Computed values

amorphous oxide with a metal composition of In:Ga:Zn = 1:3:2, O atom (bonded to 1 In, 1 Ga and 1 Zn; 2.49 Å from the defect) at an O vacancy holding one H (charge +1; as H on metal; the missing O was bonded to 1 In, 1 Ga and 2 Zn; nearest metals Ga at 1.8 Å, Zn at 1.9 Å, In at 2.4 Å, Zn at 2.6 Å and Ga at 3.6 Å) / HSE06 on r2SCAN geometries (remark: such values missed their lab check; a learned potential made the glass) / electric quadrupole coupling constant C_Q of the O-17 nucleus: 4.66 MHz
glassy Ga2O3, O atom (bonded to 3 Ga; 3.11 Å from the defect) at an O vacancy (charge 0; the missing O was bonded to 3 Ga; nearest metals Ga at 1.1 Å, Ga at 1.7 Å, Ga at 2.6 Å, Ga at 3.1 Å and Ga at 3.5 Å) / LAK on r2SCAN geometries (remark: such values missed their lab check; a learned potential made the glass; the sign means little, as η is near 1) / electric quadrupole coupling constant C_Q of the O-17 nucleus: 5.65 MHz
amorphous oxide with a metal composition of In:Ga:Zn = 4:2:3, O atom (bonded to 1 In and 2 Ga; 2.71 Å from the defect) at an O vacancy holding one H (charge -1; as H on metal; the missing O was bonded to 1 In, 1 Ga and 1 Zn; nearest metals Zn at 1.8 Å, In at 1.8 Å, In at 2.8 Å, In at 2.9 Å and Ga at 3.1 Å) / r2SCAN meta-GGA (remark: such values missed their lab check; a learned potential made the glass; metals trap two of the electrons, and in HSE06 such forms are almost never as stable as charge +1) / electric quadrupole coupling constant C_Q of the O-17 nucleus: -4.19 MHz / asymmetry parameter η of the electric field gradient tensor: 0.77
non-crystalline In-Zn oxide of metal composition In:Zn = 1:5, O atom (bonded to 1 In and 3 Zn; 2.88 Å from the defect) at interstitial H (charge +1; as a hydroxyl; nearest metals Zn at 2.5 Å, Zn at 2.5 Å, Zn at 2.5 Å, Zn at 2.6 Å and Zn at 2.7 Å) / r2SCAN meta-GGA (remark: such values missed their lab check; a learned potential made the glass) / electric quadrupole coupling constant C_Q of the O-17 nucleus: 5.91 MHz / asymmetry parameter η of the electric field gradient tensor: 0.42
non-crystalline In-Zn oxide of metal composition In:Zn = 1:2, O atom (bonded to 1 In and 3 Zn; 3.59 Å from the defect) at interstitial H (charge -1; as H on metal; nearest metals Zn at 1.5 Å, In at 2.2 Å, Zn at 2.5 Å, In at 2.6 Å and Zn at 2.8 Å) / LAK on r2SCAN geometries (remark: such values missed their lab check; a learned potential made the glass; usually not the lowest form at this charge; includes a lasting rearrangement of the glass) / electric quadrupole coupling constant C_Q of the O-17 nucleus: -2.77 MHz
glassy InGaZnO4, O atom (bonded to 1 In, 1 Ga and 2 Zn; 2.70 Å from the defect) at interstitial H (charge -1; as a hydroxyl; nearest metals Ga at 2.7 Å, In at 2.8 Å, In at 2.8 Å, Zn at 2.9 Å and In at 2.9 Å) / LAK on r2SCAN geometries (remark: such values missed their lab check; a learned potential made the glass; it may ionize in a larger cell; metals trap two of the electrons, and in HSE06 such forms are almost never as stable as charge +1) / electric quadrupole coupling constant C_Q of the O-17 nucleus: -3.00 MHz
amorphous oxide with a metal composition of In:Ga:Zn = 1:1:4, O atom (bonded to 4 Zn; 2.66 Å from the defect) at interstitial H (charge -1; as H on metal; nearest metals Zn at 1.7 Å, Zn at 1.8 Å, Zn at 2.2 Å, Zn at 2.7 Å and Zn at 2.9 Å) / HSE06 on r2SCAN geometries (remark: such values missed their lab check; a learned potential made the glass; usually not the lowest form at this charge) / electric quadrupole coupling constant C_Q of the O-17 nucleus: 0.63 MHz
amorphous oxide with a metal composition of In:Ga:Zn = 1:4:1, O atom (bonded to 2 Ga and 1 Zn; 3.27 Å from the defect) at interstitial H (charge -1; as a hydroxyl; nearest metals Ga at 2.4 Å, Ga at 2.4 Å, Ga at 2.5 Å, In at 2.7 Å and In at 2.9 Å) / HSE06 on r2SCAN geometries (remark: such values missed their lab check; a learned potential made the glass; metals trap two of the electrons, and in HSE06 such forms are almost never as stable as charge +1; includes a lasting rearrangement of the glass) / electric quadrupole coupling constant C_Q of the O-17 nucleus: 5.29 MHz
amorphous oxide with a metal composition of In:Ga:Zn = 1:3:6, O atom (bonded to 1 In, 1 Ga and 2 Zn; 3.79 Å from the defect) at interstitial H (charge -1; as H on metal; nearest metals Ga at 1.7 Å, Zn at 1.8 Å, Ga at 2.2 Å, Ga at 2.6 Å and In at 3.5 Å) / HSE06 on r2SCAN geometries (remark: such values missed their lab check; a learned potential made the glass; usually not the lowest form at this charge) / electric quadrupole coupling constant C_Q of the O-17 nucleus: 1.74 MHz
amorphous oxide with a metal composition of In:Ga:Zn = 10:1:1, O atom (bonded to 4 In; 2.99 Å from the defect) at an O vacancy (charge +2; the missing O was bonded to 3 In and 1 Zn; nearest metals In at 2.5 Å, In at 2.5 Å, In at 2.6 Å, Zn at 2.7 Å and In at 3.3 Å) / LAK on r2SCAN geometries (remark: such values missed their lab check; a learned potential made the glass) / electric quadrupole coupling constant C_Q of the O-17 nucleus: 1.65 MHz
amorphous In-Ga oxide (In:Ga = 1:2), O atom (bonded to 2 In and 1 Ga; 3.79 Å from the defect) at interstitial H (charge +1; as a hydroxyl; nearest metals Ga at 2.3 Å, In at 2.5 Å, In at 2.5 Å, Ga at 2.7 Å and Ga at 2.9 Å) / LAK on r2SCAN geometries (remark: such values missed their lab check; a learned potential made the glass) / electric quadrupole coupling constant C_Q of the O-17 nucleus: 5.55 MHz
amorphous oxide with a metal composition of In:Ga:Zn = 2:3:1, O atom (bonded to 2 In, 1 Ga and 1 Zn; 3.72 Å from the defect) at an O vacancy holding two H (charge +2; as one H on metal and a hydroxyl; the missing O was bonded to 2 In, 1 Ga and 1 Zn; nearest metals Ga at 1.8 Å, In at 2.2 Å, Zn at 2.5 Å, In at 2.5 Å and In at 3.6 Å) / HSE06 on r2SCAN geometries (remark: such values missed their lab check; a learned potential made the glass) / electric quadrupole coupling constant C_Q of the O-17 nucleus: 3.32 MHz
amorphous oxide with a metal composition of In:Ga:Zn = 2:1:1, O atom (bonded to 2 In and 1 Ga at 1.87 to 2.13 Å), no defects, quench #1 / r2SCAN with semicore states (remark: such values missed their lab check; a learned potential made the glass) / electric quadrupole coupling constant C_Q of the O-17 nucleus: 2.20 MHz
amorphous oxide with a metal composition of In:Ga:Zn = 1:2:1, O atom (bonded to 1 In and 2 Ga at 1.81 to 2.20 Å), no defects, quench #4 / LAK on r2SCAN geometries (remark: such values missed their lab check; a learned potential made the glass) / electric quadrupole coupling constant C_Q of the O-17 nucleus: -3.67 MHz
non-crystalline In-Zn oxide of metal composition In:Zn = 2:1, O atom (bonded to 3 In at 2.06 to 2.11 Å), no defects, quench #1 / r2SCAN with semicore states (remark: such values missed their lab check; a learned potential made the glass; the sign means little, as η is near 1) / electric quadrupole coupling constant C_Q of the O-17 nucleus: -4.21 MHz
amorphous oxide with a metal composition of In:Ga:Zn = 1:1:2, O atom (bonded to 1 In, 1 Ga and 2 Zn; 3.21 Å from the defect) at an O vacancy holding two H (charge 0; as two H on metals; the missing O was bonded to 1 In, 1 Ga and 2 Zn; nearest metals In at 1.9 Å, Zn at 2.4 Å, Zn at 2.4 Å, Ga at 2.7 Å and Zn at 3.4 Å) / HSE06 on r2SCAN geometries (remark: such values missed their lab check; a learned potential made the glass; includes a lasting rearrangement of the glass) / electric quadrupole coupling constant C_Q of the O-17 nucleus: 3.20 MHz
non-crystalline In-Ga oxide of metal composition In:Ga = 3:1, O atom (bonded to 3 In and 1 Ga; to 2 In and 1 Ga without the defect; 3.61 Å from the defect) at interstitial H (charge +1; as a hydroxyl; nearest metals In at 2.7 Å, In at 2.8 Å, In at 2.8 Å, In at 3.0 Å and In at 3.0 Å) / r2SCAN meta-GGA (remark: such values missed their lab check; a learned potential made the glass; includes a lasting rearrangement of the glass) / electric quadrupole coupling constant C_Q of the O-17 nucleus: 3.78 MHz / asymmetry parameter η of the electric field gradient tensor: 0.55
amorphous oxide with a metal composition of In:Ga:Zn = 2:1:3, O atom (bonded to 1 In and 2 Ga at 1.80 to 2.19 Å), no defects, quench #1 / HSE06 on r2SCAN geometries (remark: such values missed their lab check; a learned potential made the glass; the sign means little, as η is near 1) / electric quadrupole coupling constant C_Q of the O-17 nucleus: 4.54 MHz
amorphous oxide with a metal composition of In:Ga:Zn = 4:1:1, O atom (bonded to 2 In and 1 Ga at 1.90 to 2.09 Å), no defects, quench #3 / r2SCAN with semicore states (remark: such values missed their lab check; a learned potential made the glass) / electric quadrupole coupling constant C_Q of the O-17 nucleus: 4.77 MHz
non-crystalline In-Ga oxide of metal composition In:Ga = 1:1, O atom (bonded to 2 In and 2 Ga; 3.50 Å from the defect) at interstitial H (charge -1; as a hydroxyl; nearest metals Ga at 2.5 Å, Ga at 2.5 Å, Ga at 2.5 Å, In at 2.5 Å and Ga at 3.1 Å) / r2SCAN meta-GGA (remark: such values missed their lab check; a learned potential made the glass; metals trap two of the electrons, and in HSE06 such forms are almost never as stable as charge +1; includes a lasting rearrangement of the glass) / electric quadrupole coupling constant C_Q of the O-17 nucleus: 2.87 MHz / asymmetry parameter η of the electric field gradient tensor: 0.57
amorphous Ga-Zn oxide (Ga:Zn = 1:2), O atom (bonded to 1 Ga and 2 Zn; 2.93 Å from the defect) at interstitial H (charge -1; as a hydroxyl; nearest metals Zn at 2.5 Å, Zn at 2.7 Å, Zn at 2.8 Å, Ga at 2.9 Å and Ga at 3.0 Å) / HSE06 on r2SCAN geometries (remark: such values missed their lab check; a learned potential made the glass; it may ionize in a larger cell; metals trap two of the electrons, and in HSE06 such forms are almost never as stable as charge +1) / electric quadrupole coupling constant C_Q of the O-17 nucleus: 5.43 MHz
non-crystalline Ga-Zn oxide of metal composition Ga:Zn = 5:1, O atom (bonded to 3 Ga; 3.05 Å from the defect) at interstitial H (charge +1; as a hydroxyl; nearest metals Zn at 2.4 Å, Ga at 2.6 Å, Ga at 2.6 Å, Zn at 2.8 Å and Zn at 2.8 Å) / HSE06 on r2SCAN geometries (remark: such values missed their lab check; a learned potential made the glass) / electric quadrupole coupling constant C_Q of the O-17 nucleus: 6.23 MHz
amorphous In-Zn oxide (In:Zn = 5:1), O atom (bonded to 3 In at 2.10 to 2.17 Å), defect-free, quenched sample 2 / r2SCAN with semicore states (remark: such values missed their lab check; a learned potential made the glass) / electric quadrupole coupling constant C_Q of the O-17 nucleus: 6.02 MHz
non-crystalline Ga-Zn oxide of metal composition Ga:Zn = 1:5, O atom (bonded to 1 Ga and 3 Zn; 3.86 Å from the defect) at an O vacancy holding two H (charge +2; as one H on metal and a hydroxyl; the missing O was bonded to 4 Zn; nearest metals Zn at 2.1 Å, Zn at 2.2 Å, Zn at 2.3 Å, Zn at 2.8 Å and Zn at 3.7 Å) / LAK on r2SCAN geometries (remark: such values missed their lab check; a learned potential made the glass; the sign means little, as η is near 1) / electric quadrupole coupling constant C_Q of the O-17 nucleus: -2.30 MHz
amorphous oxide with a metal composition of In:Ga:Zn = 3:1:2, O atom (bonded to 2 In and 1 Ga; 3.06 Å from the defect) at an O vacancy holding two H (charge +2; as one H on metal and a hydroxyl; the missing O was bonded to 2 In and 1 Ga; nearest metals In at 2.1 Å, In at 2.4 Å, Ga at 2.4 Å, Ga at 3.2 Å and Zn at 3.5 Å) / HSE06 on r2SCAN geometries (remark: such values missed their lab check; a learned potential made the glass) / electric quadrupole coupling constant C_Q of the O-17 nucleus: 5.85 MHz
glassy In2O3, O atom (bonded to 3 In; 3.31 Å from the defect) at interstitial H (charge +1; as a hydroxyl; nearest metals In at 2.7 Å, In at 2.7 Å, In at 2.7 Å, In at 2.8 Å and In at 2.9 Å) / LAK on r2SCAN geometries (remark: such values missed their lab check; a learned potential made the glass) / electric quadrupole coupling constant C_Q of the O-17 nucleus: 4.77 MHz
non-crystalline In-Zn oxide of metal composition In:Zn = 1:3, O atom (bonded to 2 In and 2 Zn at 1.92 to 2.17 Å), no defects, quench #2 / r2SCAN meta-GGA (remark: such values missed their lab check; a learned potential made the glass) / electric quadrupole coupling constant C_Q of the O-17 nucleus: -2.09 MHz / asymmetry parameter η of the electric field gradient tensor: 0.01
amorphous oxide with a metal composition of In:Ga:Zn = 2:1:2, O atom (bonded to 2 In and 2 Zn at 1.96 to 2.16 Å), no defects, quench #3 / r2SCAN with semicore states (remark: such values missed their lab check; a learned potential made the glass; the sign means little, as η is near 1) / electric quadrupole coupling constant C_Q of the O-17 nucleus: -2.74 MHz
amorphous oxide with a metal composition of In:Ga:Zn = 5:1:6, O atom (bonded to 2 In and 2 Zn; 2.84 Å from the defect) at an O vacancy holding two H (charge +2; as one H on metal and a hydroxyl; the missing O was bonded to 3 In; nearest metals In at 2.0 Å, In at 2.3 Å, In at 2.6 Å, In at 2.9 Å and In at 3.3 Å) / r2SCAN meta-GGA (remark: such values missed their lab check; a learned potential made the glass) / electric quadrupole coupling constant C_Q of the O-17 nucleus: -1.75 MHz / asymmetry parameter η of the electric field gradient tensor: 0.45
amorphous Ga-Zn oxide (Ga:Zn = 2:1), O atom (bonded to 2 Ga and 1 Zn; 1.71 Å from the defect) at interstitial H (charge -1; as a hydroxyl; nearest metals Zn at 2.4 Å, Zn at 2.5 Å, Zn at 2.6 Å, Zn at 2.8 Å and Ga at 2.8 Å) / LAK on r2SCAN geometries (remark: such values missed their lab check; a learned potential made the glass; metals trap two of the electrons, and in HSE06 such forms are almost never as stable as charge +1; includes a lasting rearrangement of the glass) / electric quadrupole coupling constant C_Q of the O-17 nucleus: 4.01 MHz
amorphous In-Ga-Zn oxide (In:Ga:Zn = 5:1:3), O atom (bonded to 3 In and 1 Zn; 3.12 Å from the defect) (the lower in coupling of 2 such) at an O vacancy holding one H (charge +1; as H on metal; the missing O was bonded to 3 In and 1 Zn; nearest metals In at 2.0 Å, In at 2.4 Å, In at 2.5 Å, Zn at 2.9 Å and In at 3.4 Å) / LAK on r2SCAN geometries (remark: such values missed their lab check; a learned potential made the glass; the structure isn't a minimum in HSE06) / electric quadrupole coupling constant C_Q of the O-17 nucleus: -2.43 MHz